DFT-HSE06 predicts that Ca_Ga-In_Ga in wurtzite gallium(III) nitride (charge 0, spin 1/2, about C1 symmetry, nucleus: Ga with 4 N at 1.92 to 1.98 Å, 1.98 Å from the atom with the most spin) (remark: the isotropic part lacks core polarization) has a ⁶⁹Ga isotropic hyperfine coupling of -81.5 MHz and a Ga-69 dipolar hyperfine constant A_dip (A∥ = A_iso + 2A_dip) of -2.07 MHz.